First-principles data

DFT (LDA) predicts that a (100)-oriented surface of U-Fe-Sn compound U2Fe2Sn (space group P4/mbm) (film 3.6 angstroms in thickness) has a density of states within about 0.2 eV of the Fermi energy of 2.446 states/eV per atom and a spin polarization around the Fermi energy of 58.01 %.
DFT-PBEsol predicts that the Co-Ga compound Co8Ga (space group I4/mmm) has a polycrystalline transverse sound velocity of 3.286 km/s and a Debye characteristic temperature from elastic data of 496.9 K.
DFT-HSE06 predicts that a neutral Co monovacancy (V_Co) (site 1 of 3) in Co-Pd-Ni compound Co5PdNi6 (space group Cmmm) (relative to the pure elements, supercell of 36 atoms) (remark: doubtful: it includes the strain energy of another functional's geometry) has a formation enthalpy of 2.06 eV.
AM05 gives a neutral O interstitial (O_i) in VGa2O4 (vanadium gallium oxide) (space group Imma) (relative to the pure elements, supercell of 28 atoms) (remark: doubtful: it includes the strain energy of another functional's geometry) a formation enthalpy of -1.31 eV.
DFT-r2SCAN gives KAg3ZrSe4 (potassium silver zirconium selenide) (space group P-43m) an E_f of -0.86 eV atom⁻¹.
DFT-PBEsol gives substitutional Ni on the Pt site (Ni_Pt) (next to 8 Al and 2 Cu) in Rh-Pt-Cu-Al compound RhPt2CuAl8 (space group P422) (site fraction 1/4) an energy of substitution of 0.99 eV.
r2SCAN+SOC gives the zinc metagermanate (100) surface (space group Pnma) (film 5.1 angstroms in thickness) (remark: doubtful: it includes the strain energy of another functional's geometry) an E_surf of 1.11 J/m2.
DFT-PBEsol gives Y3LuSi4 (space group Cm) a bulk modulus of 94 GPa.